Calculated properties

Calculations on Ac3AlO6 (actinium aluminum oxide) (Cmc21) with DFT-HSE06 yield a calculated E_g^dir of 5.18 eV, a ρ of 7.85 g/cm^3 and a decomposition energy (negative if stable) of 16 meV/atom.
With DFT-r2SCAN, we obtain for the Zr-Pd compound ZrPd3 (Pm-3m) a ρ of 10.66 g/cm^3, a decomposition energy (negative if stable) of 27 meV/atom, a cohesive energy E_c of 5.32 eV atom⁻¹ and a density of states at the Fermi energy of 0.25 per eV per atom.